According to r²SCAN, Ti3WIrCu5 (Amm2) (at 2 GPa) has a longest Cu bond length in the first coordination shell of 3.092 angstrom and a ΔV/V0 of -1.053 %. At the GW (G₀W₀@PBE) level, AlCl₃ (#12) (ε_[010] = -0.5%, uniaxial) shows a calculated energy gap of 7.8 eV. At the MACE-MPA-0 (machine-learned potential) level, NaAgBrI (#160) (remark: without LO-TO splitting) shows a highest phonon wavenumber at q = 0 (without LO–TO splitting) of 134 cm⁻¹. At the GFN1-xTB (tight binding) level, InGaAl₂P₄ (#160) ((0001) biaxial strain, ε = -2%) shows a lowest zone-centre optic mode frequency (negative when imaginary) of 40.76 cm⁻¹. According to rev-vdW-DF2, Pb₈S₃Se₃Te₂ (#6) has a mass density of 7.790 g/cc, an average nearest-neighbour interatomic distance of 2.960 angstrom, a b lattice parameter of 4.374 angstrom, a length of lattice vector c of 24.96 angstrom and a lattice parameter β (conventional cell) of 90.27 degrees. According to GGA-PBE, SnSiO₄ (#47) (under 5 GPa) has a lattice parameter along the a axis of 2.961 angstrom, a b lattice parameter of 6.371 angstrom, a length of lattice vector c of 6.484 angstrom, a mass density of 5.723 g/cc, an average nearest-neighbour interatomic distance of 1.881 angstrom and a shortest Sn nearest-neighbour distance of 1.952 angstrom. At the PET-OMat-S (machine-learned potential) level, SnSi2Ge3 (I-4m2) (remark: without LO-TO splitting) shows a highest phonon wavenumber at q = 0 (without LO–TO splitting) of 370 cm⁻¹. At the PET-OMAD-S (machine-learned potential) level, YScGaN₃ (#8) ((001) biaxial strain, ε = -1%) shows an elastic strain energy of 2.739 meV/atom and an average in-plane stress (tensile positive) of -3.810 GPa. According to GGA-PBE, SiSn (#166) has a lowest zone-centre optic mode frequency (negative when imaginary) of 54.12 cm⁻¹. At the WC level, rhombohedral LaFeO3 (R-3c) (no spin) shows a calculated energy gap of 0.0 eV. At the SCAN level, KNaLi₂Se₂ (#99) (+2% biaxial strain parallel to (001), zero out-of-plane strain) shows a calculated minimum direct band gap of 2.641 eV. At the SevenNet-0 (machine-learned potential) level, MgCd₄Zn₃O₈ (#6) (ε_[001] = -1.2%, uniaxial) shows an elastic strain energy of 0.492 meV/atom and a σ (uniaxial, tension positive) of -0.893 GPa. According to GGA-PBEsol, theta-Al₂O₃ (uniaxial ε_[001] = +2.4%, ε⊥ = 0) has an average nearest-neighbour interatomic distance of 1.805 angstrom, a shortest Al nearest-neighbour distance of 1.767 angstrom and a longest Al bond length in the first coordination shell of 2.017 angstrom. According to DFT-LDA, MgSnSe₂ (#123) has a near-Fermi-level density of states (DOS, window half-width ≈ 0.2 eV) of 0.088 states/eV per atom. At the DFT-LDA level, TaNbGa₆ (#123) ((001) biaxial strain, ε = -1.5%) shows a calculated energy gap of 0.0 eV. According to vdW-DF-cx, InAlAsSb (#25) (ε_[001] = +3.6%, uniaxial) (remark: without LO-TO splitting) has a highest phonon wavenumber at q = 0 (without LO–TO splitting) of 328 cm⁻¹. According to GGA-PBE, MnFePtNi (#47) (+2.4% biaxial strain parallel to (010), zero out-of-plane strain) has an average nearest-neighbour interatomic distance of 2.662 angstrom, a shortest Pt nearest-neighbour distance of 2.662 angstrom and a longest Pt bond length in the first coordination shell of 2.710 angstrom. According to rev-vdW-DF2, W₂Mo₂Se₃Te₅ (#156) has a lattice parameter along the a axis of 3.448 angstrom, a length of lattice vector c of 27.36 angstrom, a mass density of 8.459 g/cc and an average nearest-neighbour interatomic distance of 2.644 angstrom. At the r²SCAN+D3(BJ) level, HfZrGe₂O₈ (#12) (in the HfZrTi₂O₈ lattice) shows a hole effective mass (harmonic mean over directions) of 1.133 m₀. At the r²SCAN level, HfZr₂N₃ (#164) (ε_[11-20] = +0.5%, uniaxial) shows a near-Fermi-level density of states (DOS, window half-width ≈ 0.4 eV) of 0.250 states/eV per atom, an elastic strain energy of 0.417 meV/atom and a σ (uniaxial, tension positive) of 2.292 GPa. At the GGA-PBE level, greenockite (CdS) shows a hole effective mass (harmonic mean over directions) of 0.337 m₀. As measured, it has a hole mass of 0.8 m_e (density-of-states). According to r²SCAN, In₂GaAs₃ (#156) has a mass density of 5.457 g/cc, an average nearest-neighbour interatomic distance of 2.554 angstrom, a lattice parameter along the a axis of 4.216 angstrom, a length of lattice vector c of 20.72 angstrom and a mean distance between the arsenic site and the 4 closest atoms of 2.586 angstrom. At the PET-OMAD-S (machine-learned potential) level, HfTi₃Si₃Ge (#6) ((010) biaxial strain, ε = +1.6%) shows a volume of 16 Å³/atom. According to GGA-PBE, SnO₂ (#152) has an E_form of -1.3 eV per atom. In experiments on SnO2 (rutile, P42/mnm), the formation enthalpy is -138.8 kcal/mol.